DFT results

r²SCAN predicts that an In atom (with a share of the trapped electrons; neighbours O at 2.16, 2.16, 2.21 and 2.28 Å; nearest metal In at 3.07 Å; 2.03 Å from the defect) at an O vacancy (charge 0; the missing O was bonded to 3 In and 1 Ga; nearest metals In at 1.8 Å, In at 2.0 Å, In at 2.2 Å, Ga at 2.4 Å and Ga at 3.3 Å) in amorphous InGaZnO4 (remark: not checked against measurements; a learned potential made the glass; with the core hole its sign may differ) has an In 1s binding energy shift in the initial-state approximation, relative to the In mean in the pristine film of 0.25 eV and a ΔEB(In 1s, initial state) with respect to the same site in the defect-free cell of 0.30 eV.
r²SCAN predicts that an In atom (bonded to 6 O; 3.75 Å from the defect) at interstitial H (charge -1; as H on metal; nearest metals In at 1.8 Å, In at 2.0 Å, In at 2.9 Å, In at 2.9 Å and In at 3.0 Å) in amorphous In-Zn oxide (In:Zn = 1:1) (remark: not checked against measurements; a learned potential made the glass; usually not the lowest form at this charge; without the cell's charged background, about 0.2 eV higher per unit of positive charge; with the core hole its sign may differ) has an In 1s binding energy shift in the initial-state approximation, relative to the In mean in the pristine film of 0.00 eV and a ΔEB(In 1s, initial state) with respect to the same site in the defect-free cell of -0.02 eV.
r²SCAN predicts that an In atom (bonded to 5 O; 2.98 Å from the defect) at an O vacancy (charge 0; the missing O was bonded to 3 In; nearest metals In at 1.5 Å, In at 1.9 Å, In at 2.6 Å, In at 3.0 Å and In at 3.5 Å) in amorphous In-Ga-Zn oxide (In:Ga:Zn = 10:1:1) (remark: not checked against measurements; a learned potential made the glass; with the core hole its sign may differ) has an In 1s binding energy shift in the initial-state approximation, relative to the In mean in the pristine film of 0.16 eV and a ΔEB(In 1s, initial state) with respect to the same site in the defect-free cell of 0.04 eV.
r²SCAN gives an In atom (bonded to 5 O; 3.36 Å from the defect) at an O vacancy holding one H (charge -1; as H on metal; the missing O was bonded to 1 In and 3 Zn; nearest metals Ga at 1.5 Å, In at 1.8 Å, Zn at 2.5 Å, Zn at 2.6 Å and Zn at 3.3 Å) in amorphous InGaZnO_x (In/Ga/Zn molar ratio 1/1/4) (remark: not checked against measurements; a learned potential made the glass; metals trap two of the electrons, and in HSE06 such forms are almost never as stable as charge +1; without the cell's charged background, about 0.2 eV higher per unit of positive charge; with the core hole its sign may differ) an In 1s binding energy shift in the initial-state approximation, relative to the In mean in the pristine film of 0.39 eV and a ΔEB(In 1s, initial state) with respect to the same site in the defect-free cell of 0.11 eV.
r²SCAN gives an In atom (bonded to 6 O; 2.63 Å from the defect) at interstitial H (charge +1; as a hydroxyl; nearest metals In at 2.6 Å, In at 2.6 Å, In at 2.7 Å, In at 2.8 Å and Zn at 3.5 Å) in amorphous In-Ga-Zn oxide (In:Ga:Zn = 5:1:6) (remark: not checked against measurements; a learned potential made the glass; includes a lasting rearrangement of the glass; without the cell's charged background, about 0.2 eV higher per unit of positive charge; with the core hole its sign may differ) an In 1s binding energy shift in the initial-state approximation, relative to the In mean in the pristine film of 0.01 eV and a ΔEB(In 1s, initial state) with respect to the same site in the defect-free cell of 0.07 eV.
r²SCAN gives an In atom (bonded to 6 O; 3.34 Å from the defect) at an O vacancy (charge +2; the missing O was bonded to 3 In and 1 Ga; nearest metals Ga at 1.6 Å, In at 2.1 Å, In at 2.5 Å, In at 2.8 Å and In at 3.3 Å) in amorphous InGaZnO_x (In/Ga/Zn molar ratio 4/1/1) (remark: not checked against measurements; a learned potential made the glass; without the cell's charged background, about 0.2 eV higher per unit of positive charge; with the core hole its sign may differ) an In 1s binding energy shift in the initial-state approximation, relative to the In mean in the pristine film of -0.03 eV and a ΔEB(In 1s, initial state) with respect to the same site in the defect-free cell of -0.18 eV.
r²SCAN gives an In atom (bonded to 5 O; to 6 O without the defect; 2.94 Å from the defect) at interstitial H (charge -1; as H on metal; nearest metals In at 1.8 Å, Zn at 1.9 Å, Ga at 2.7 Å, In at 2.9 Å and In at 3.3 Å) in amorphous InGaZnO_x (In/Ga/Zn molar ratio 3/1/1) (remark: not checked against measurements; a learned potential made the glass; usually not the lowest form at this charge; without the cell's charged background, about 0.2 eV higher per unit of positive charge; with the core hole its sign may differ) an In 1s binding energy shift in the initial-state approximation, relative to the In mean in the pristine film of 0.30 eV and a ΔEB(In 1s, initial state) with respect to the same site in the defect-free cell of 0.05 eV.
r²SCAN gives an In atom (with a share of the trapped electrons; neighbours O at 2.27, 2.31, 2.38 and 2.49 Å; nearest metal Ga at 2.88 Å; 3.28 Å from the defect) at an O vacancy holding one H (charge -1; as H on metal; the missing O was bonded to 3 Ga and 1 Zn; nearest metals Ga at 2.0 Å, Ga at 2.2 Å, Ga at 2.4 Å, Zn at 2.4 Å and Ga at 3.0 Å) in amorphous InGaZnO_x (In/Ga/Zn molar ratio 1/3/2) (remark: not checked against measurements; a learned potential made the glass; it may ionize in a larger cell; metals trap two of the electrons, and in HSE06 such forms are almost never as stable as charge +1; includes a lasting rearrangement of the glass; without the cell's charged background, about 0.2 eV higher per unit of positive charge; with the core hole its sign may differ) an In 1s binding energy shift in the initial-state approximation, relative to the In mean in the pristine film of 0.21 eV and a ΔEB(In 1s, initial state) with respect to the same site in the defect-free cell of 0.24 eV.
r²SCAN predicts that an In atom (with a share of the trapped electrons; neighbours O at 2.14, 2.21 and 2.30 Å; nearest metal Zn at 2.83 Å; 2.73 Å from the defect) at interstitial H (charge -1; as a hydroxyl; nearest metals Zn at 2.5 Å, Zn at 2.5 Å, Zn at 2.6 Å, In at 2.7 Å and In at 2.7 Å) in amorphous InGaZnO_x (In/Ga/Zn molar ratio 2/1/3) (remark: not checked against measurements; a learned potential made the glass; metals trap two of the electrons, and in HSE06 such forms are almost never as stable as charge +1; includes a lasting rearrangement of the glass; without the cell's charged background, about 0.2 eV higher per unit of positive charge; with the core hole its sign may differ) has an In 1s binding energy shift in the initial-state approximation, relative to the In mean in the pristine film of 0.19 eV and a ΔEB(In 1s, initial state) with respect to the same site in the defect-free cell of 0.27 eV.
r²SCAN gives an In atom (bonded to 6 O; 2.75 Å from the defect) at interstitial H (charge +1; as a hydroxyl; nearest metals Zn at 2.3 Å, In at 2.6 Å, In at 2.7 Å, In at 2.8 Å and In at 2.8 Å) in amorphous In-Zn-O with In:Zn = 2:1 (remark: not checked against measurements; a learned potential made the glass; without the cell's charged background, about 0.2 eV higher per unit of positive charge; with the core hole its sign may differ) an In 1s binding energy shift in the initial-state approximation, relative to the In mean in the pristine film of 0.07 eV and a ΔEB(In 1s, initial state) with respect to the same site in the defect-free cell of 0.20 eV.
r²SCAN predicts that an In atom (bonded to 6 O; to 5 O without the defect; 2.79 Å from the defect) at interstitial H (charge +1; as a hydroxyl; nearest metals Ga at 2.3 Å, In at 2.6 Å, In at 2.8 Å, In at 3.0 Å and In at 3.0 Å) in amorphous In-Ga-O with In:Ga = 3:1 (remark: not checked against measurements; a learned potential made the glass; without the cell's charged background, about 0.2 eV higher per unit of positive charge; with the core hole its sign may differ) has an In 1s binding energy shift in the initial-state approximation, relative to the In mean in the pristine film of 0.14 eV and a ΔEB(In 1s, initial state) with respect to the same site in the defect-free cell of 0.15 eV.
r²SCAN gives an In atom (bonded to 6 O; 2.67 Å from the defect) at interstitial H (charge -1; as H on metal; nearest metals Zn at 1.8 Å, In at 1.9 Å, Zn at 2.5 Å, In at 2.7 Å and Ga at 3.3 Å) in amorphous InGaZnO_x (In/Ga/Zn molar ratio 3/1/2) (remark: not checked against measurements; a learned potential made the glass; usually not the lowest form at this charge; includes a lasting rearrangement of the glass; without the cell's charged background, about 0.2 eV higher per unit of positive charge; with the core hole its sign may differ) an In 1s binding energy shift in the initial-state approximation, relative to the In mean in the pristine film of -0.16 eV and a ΔEB(In 1s, initial state) with respect to the same site in the defect-free cell of 0.04 eV.
r²SCAN gives an In atom (bonded to 5 O; 2.94 Å from the defect) at interstitial H (charge +1; as a hydroxyl; nearest metals In at 2.5 Å, In at 2.7 Å, Zn at 2.8 Å, In at 2.9 Å and In at 3.0 Å) in amorphous In-Ga-Zn oxide (In:Ga:Zn = 5:1:3) (remark: not checked against measurements; a learned potential made the glass; without the cell's charged background, about 0.2 eV higher per unit of positive charge; with the core hole its sign may differ) an In 1s binding energy shift in the initial-state approximation, relative to the In mean in the pristine film of -0.15 eV and a ΔEB(In 1s, initial state) with respect to the same site in the defect-free cell of 0.04 eV.
r²SCAN gives an In atom (bonded to 4 O and 1 H; to 5 O without the defect; 1.98 Å from the defect) at an O vacancy holding one H (charge +1; as H on metal; the missing O was bonded to 4 In; nearest metals In at 2.1 Å, In at 2.2 Å, In at 2.3 Å, Ga at 3.3 Å and In at 3.6 Å) in amorphous In-Ga-O with In:Ga = 1:2 (remark: not checked against measurements; a learned potential made the glass; without the cell's charged background, about 0.2 eV higher per unit of positive charge; with the core hole its sign may differ) an In 1s binding energy shift in the initial-state approximation, relative to the In mean in the pristine film of 0.53 eV and a ΔEB(In 1s, initial state) with respect to the same site in the defect-free cell of 0.16 eV.
r²SCAN predicts that an In atom (bonded to 6 O; 3.31 Å from the defect) at an O vacancy holding two H (charge 0; as two H on metals; the missing O was bonded to 2 In, 1 Ga and 1 Zn; nearest metals Zn at 1.9 Å, In at 2.2 Å, Ga at 2.3 Å, In at 2.6 Å and Zn at 3.1 Å) in amorphous In-Ga-Zn oxide (In:Ga:Zn = 2:1:2) (remark: not checked against measurements; a learned potential made the glass; includes a lasting rearrangement of the glass; with the core hole its sign may differ) has an In 1s binding energy shift in the initial-state approximation, relative to the In mean in the pristine film of -0.09 eV and a ΔEB(In 1s, initial state) with respect to the same site in the defect-free cell of 0.12 eV.
r²SCAN predicts that an In atom (bonded to 6 O; 3.86 Å from the defect) at an O vacancy holding one H (charge -1; as H on metal; the missing O was bonded to 2 In and 2 Zn; nearest metals Zn at 1.9 Å, Zn at 2.0 Å, In at 2.2 Å, In at 2.4 Å and Zn at 3.3 Å) in amorphous In-Zn-O with In:Zn = 1:2 (remark: not checked against measurements; a learned potential made the glass; it may ionize in a larger cell; metals trap two of the electrons, and in HSE06 such forms are almost never as stable as charge +1; without the cell's charged background, about 0.2 eV higher per unit of positive charge; with the core hole its sign may differ) has an In 1s binding energy shift in the initial-state approximation, relative to the In mean in the pristine film of 0.02 eV and a ΔEB(In 1s, initial state) with respect to the same site in the defect-free cell of -0.09 eV.